| Formula | Space group | System | Theory | Remark | Result | experiment |
|---|---|---|---|---|---|---|
| LiAlPtSn | F-43m | - | GGA-PBEsol | - | calculated density 9.010 g/cm^3; avg. NN distance r$_{NN}$ 2.751 Å; lattice parameter a 6.352 Å; average of the 8 shortest interatomic distances from the Al site 2.751 Å | - |
| Ce2TeS | P4/mmm | +1% biaxial strain in the (100) plane, other dimensions held | GGA-PBEsol | doubtful | net magnetization 0.35 μB/atom | - |
| H$_2$CdGeO$_4$ | Pm | ε$_{biax}$ = -1% in the (001) plane | PBE+D3(BJ) | - | effective mass of electrons 0.27 m₀ | - |
| Ge2VSbTe5 | P3m1 | - | r2SCAN meta-GGA | - | density of states within about 0.2 eV of the Fermi energy 0.393 states/eV per atom; spin polarisation in the vicinity of the Fermi level 84.72 %; maximum site-projected spin moment 2.318 μB | - |
| MgCd$_3$S$_2$Se$_2$ | P3m1 | - | PBE0 | - | calculated minimum direct band gap 2.566 eV | - |
| Li3N | P6/mmm | +1% biaxial strain in the (0001) plane | AM05 | without LO-TO splitting | maximum zone-center phonon frequency (no LO-TO splitting) 692 cm⁻¹ | - |
| cubic Laves phase YPt$_2$ | - | - | r2SCAN meta-GGA | - | density of states within about 0.2 eV of the Fermi energy 0.519 states/eV per atom | - |
| Ag$_3$Cu$_2$NiSn$_2$ | Pmm2 | - | r2SCAN meta-GGA | - | lattice parameter a 4.502 Å; cell length b 5.708 Å; c lattice constant 5.061 Å; calculated density 9.536 g/cm^3; avg. NN distance r$_{NN}$ 2.715 Å; shortest Cu–X distance (X in the first shell) 2.657 Å | - |
| CsPbClI$_2$ | Pmmm | - | GGA-PBEsol | - | cell volume per atom 42.2 A^3/atom | - |
| Ruddlesden-Popper strontium orthostannate | I4/mmm | ε$_{biax}$ = +2.4% in the (100) plane | GGA-PBEsol | doubtful | total energy per atom referenced to zero strain 13.32 meV/atom | - |
| InAl$_2$Sb$_3$ | P3m1 | - | r2SCAN meta-GGA | - | calculated electronic band gap 1.11 eV | - |
| Nb$_3$Ag | Pm$\bar{3}$m | fixed Zr$_3$Ag cell | r2SCAN meta-GGA | - | calculated electronic band gap 0.00 eV | unstrained Nb3Ag (phase not stated): band gap 0 eV (a metal, no gap) |
| CdGePAs | R3m | -3% uniaxial strain along [0001] | DFT-LDA | - | density of states within about 0.2 eV of the Fermi energy 0.331 states/eV per atom | - |
| Ag$_2$BiGaO$_4$ | P$\bar{3}$m1 | - | GGA-PBEsol | without LO-TO splitting | maximum zone-center phonon frequency (no LO-TO splitting) 626 cm⁻¹ | - |
| hcp nickel | P6$_3$/mmc | ε_[1$\bar{1}$00] = +1.6%, uniaxial | GGA-PBEsol | doubtful | average Fermi velocity 1.921 10⁵ m/s | - |
| TaWC$_2$ | C2/m | ε$_{biax}$ = -2.25% in the (001) plane | GGA-PBEsol | - | lattice parameter a 10.07 Å; cell length b 3.034 Å; c lattice constant 5.519 Å; calculated density 15.57 g/cm^3; avg. NN distance r$_{NN}$ 2.132 Å; shortest W–X distance (X in the first shell) 2.117 Å | - |